DFT results

r2SCAN+U shifted to the HSE06 gap gives Ba₂La₂Mn₄O₁₁ (Cmmm, #65) a calculated offset of the absorption onset above the band gap of 0.89 eV, an E_onset (direct absorption, α = 10/μm) of 2.49 eV, an absorption coefficient at 589 nm from direct transitions of 0.00 per μm and an ideal solar cell efficiency for a 0.5 μm thick absorber with direct absorption only of 7.8 %.